{"formula": "the reaction Rh(acac)(CO)2* → Rh(acac)(CO)* + CO* on Rh(211) precovered with 5.6 Al per nm²", "case": "1.78 nm² cell, acac: acetylacetonate", "xc": "rev-vdW-DF2", "Rh-C distance in the transition state (breaking bond) [Å]": 2.36, "magnitude of the transition state's imaginary frequency (rigid slab) [cm-1]": 62, "net Bader charge on the adsorbate in the transition state [e]": -2.29, "zero-point correction to the forward barrier [eV]": -0.04}